{"compound": "Ga2AlInAsBi3", "space_group": "Cm", "system": "+1% uniaxial strain along [010]", "method": "PBE", "remark": "doubtful", "DOS within ~0.2 eV of EF [states/eV per atom]": 0.068}
{"compound": "yttrium scandium indium nitride Y2Sc2InN5", "space_group": "R3m", "system": "-0.75% uniaxial strain along [0001]", "method": "PBEsol", "directionally averaged hole effective mass (harmonic mean) [m_e]": 0.561, "total energy per atom referenced to zero strain [meV/atom]": 0.845, "uniaxial stress (+ tensile, − compressive) [GPa]": -2.387}